Computed values

Ge, substitutional Al dopant adjacent to a substitutional P dopant, at the measured lattice, charge 0, C3v symmetry, local vibrational mode: the 2nd highest of 3, 2-fold degenerate by HSE => ω_harm (64-site cell, 1 k-point) 377 cm-1
orthorhombic TiSi2 in Cmcm, no. 63, free-standing [100] nanowire (d = 1.47 nm), 42 atoms/cell, cell formula Ti14Si28, 300 K, I ∥ wire axis by r²SCAN (remark: not checked against measurements; magnetic here, unlike the bulk, perhaps spuriously; functionals differ widely on its moments; its moments gain little, and may vanish with more k-points) => conductance in the ballistic limit (Fermi energy shifted by -0.2 eV) 7.88 G₀, conductance in the ballistic limit (Fermi energy shifted by -0.1 eV) 7.03 G₀, conductance in the ballistic limit (Fermi energy shifted by +0.1 eV) 5.31 G₀, conductance in the ballistic limit (Fermi energy shifted by +0.2 eV) 4.94 G₀
Mo-substituted Si site at the coincidence heterointerface of Si-terminated CoSi2(111) with two-layer graphene, 1.10 nm² per solute atom, 3:7 coincidence of surface unit cells, 10.9° in-plane rotation, strain in graphene of 0.1% and 0.1% by r2SCAN+rVV10 (remark: not checked against measurements; an idealized interface, with no sites tried inside the graphene) => lowest segregation energy, referenced to a substitutional site in bulk CoSi2 (negative values favour segregation) -0.25 eV
H2(ad) → 2 H(ad) on the MeCp-precovered Rh(111) surface, 2.5 MeCp per nm², periodic surface cell of 1.57 square nanometres by harmonic transition-state theory on r2SCAN+rVV10//rev-vdW-DF2 (remark: the same calculation in rev-vdW-DF2 missed its lab check on clean surfaces' barriers; an adsorbed state may be short-lived; only a state on top of the layer, and a chemisorbed one may have been missed; it may split as it lands; no saddle, as the path falls straight to the products; the slab's lower magnetic state isn't used) => log10(k1/s⁻¹), forward step, T = 200 °C 12.6, log10(k1/s⁻¹), forward step, T = 300 °C 12.2, log10(k1/s⁻¹), forward step, T = 400 °C 11.9
amorphous In-Zn oxide (In:Zn = 5:1), O atom (bonded to 4 In; 3.05 Å from the defect) at an O vacancy (charge 0; the missing O was bonded to 2 In and 1 Zn; nearest metals In at 1.2 Å, In at 2.1 Å, Zn at 2.2 Å, Zn at 3.1 Å and In at 3.4 Å) by LAK on r2SCAN geometries (remark: such values missed their lab check; a learned potential made the glass) => NQCC C_Q for ¹⁷O 3.32 MHz
reaction H2* → 2 H* on Si-terminated IrSi(011) (axes b < a < c) precovered with 12.7 H per nm², periodic surface cell of 1.57 square nanometres by rev-vdW-DF2 (remark: DFT didn't follow the whole path) => H–H separation in the transition state of the bond undergoing scission 0.77 angstrom, ν_imag of the transition state (magnitude, slab frozen) 271 cm-1, net atomic Bader charges summed over the adsorbate in the transition state 0.02 e, ZPVE correction to the forward barrier height 0.02 eV
N adatom on Zn(0001) by r2SCAN+rVV10 (remark: this method missed its lab check on barriers) => Ea for hopping along the fast-diffusion direction 0.546 eV
α-cristobalite SiO2(101) with 4.9 NH2 per nm², etch step (*O)3Si(NH2) + HF(g) → (*O)2SiF(NH2) + *OH (HF breaking the Si-O back bond, with a neighbouring group of the surface as the proton's relay), 1.63 nm² cell by transition-state theory on HSE06-D3(BJ)//r2SCAN+rVV10 with a ωB97M-V cluster correction (remark: r2SCAN+rVV10 missed its lab check on barriers; the surface is metastable, as it has a lower form) => log10 of the reaction rate per free site in s⁻¹ from the gas phase at 1 Torr and 250 °C -5.5, log10 of the reaction rate per free site in s⁻¹ from the gas phase at 1 Torr and 600 °C -2.4, log10 of the rate constant in s⁻¹ for passage from the adsorbed state through the TS at 25 °C -12.1, log10 of the rate constant in s⁻¹ for passage from the adsorbed state through the TS at 250 °C -1.5, log10 of the rate constant in s⁻¹ for passage from the adsorbed state through the TS at 600 °C 4.1
gas-phase dissociative electron attachment e⁻ + Ni(CO)2(CNMe) → Ni(CO)2 + CNMe⁻ (as loosely held pieces), CNMe: methyl isocyanide by CCSD(T)//ωB97X-D3(BJ) (remark: not checked against measurements; some of this molecule's thresholds have a large triples correction) => thermochemical onset at 0 K 1.83 eV
an α-In2Se3-type monolayer of Ga2S3, at -1% biaxial strain, uniform polarization reversal at fixed lattice, starting with the fourfold metal below and sixfold above, s is the path length over all atoms by r2SCAN+rVV10 (remark: not checked against measurements) => E(s) − E(0) at s = 0.3 Å 8.4 meV per 5-atom cell, E(s) − E(0) at s = 0.58 Å 27.9 meV per 5-atom cell, E(s) − E(0) at s = 0.86 Å 56.4 meV per 5-atom cell, E(s) − E(0) at s = 1.14 Å 83.8 meV per 5-atom cell, E(s) − E(0) at s = 1.42 Å 102.2 meV per 5-atom cell, E(s) − E(0) at s = 1.69 Å 109.4 meV per 5-atom cell
extra Ni atom in borosilicate glass with four B to 15 Si, net charge 0, mean of the cells by r²SCAN (remark: the glass is a bond-switching model) => Q_Bader(Ni) at the initial minimum of the migration path 0.27 e, N↑ − N↓ in the initial state of migration 0.0 μB, shortest interatomic distance to Ni in the initial state of migration 1.85 angstrom, deformation energy of the glass, initial site of the hop 0.95 eV
wurtzite AlN in P63mc, Pt on Al's site, charge +2, spin 1/2, about Cs symmetry, nucleus: N with 3 Al at 1.94 to 1.95 Å and 1 Pt at 1.97 Å, 1.97 Å from the atom with the most spin by HSE => ¹⁴N principal hyperfine coupling constant (smallest in magnitude) -2.49 MHz, ¹⁴N HFC principal value Aii (second largest in magnitude) -4.24 MHz, largest-magnitude principal component of the nitrogen-14 hyperfine interaction 9.91 MHz, core polarisation term of the ¹⁴N isotropic HFCC -3.84 MHz